compound  system  theory  remark  potential energy (relative to the slab at rest and the projectile far away) [eV]
uncovered (-111) face of HfO2 in the monoclinic phase  one impact of a neutral 5 eV O atom, incident along the normal, aimed at a point 0.1 Å from the highest Hf atom, on a line that passes 1.69 Å from O at the top and 0.10 Å from Hf 0.9 Å below the top, slab at 0 K, at the moment of the greatest force on the projectile  RPBE on r2SCAN geometries  not checked against measurements; one trajectory, not a mean  4.19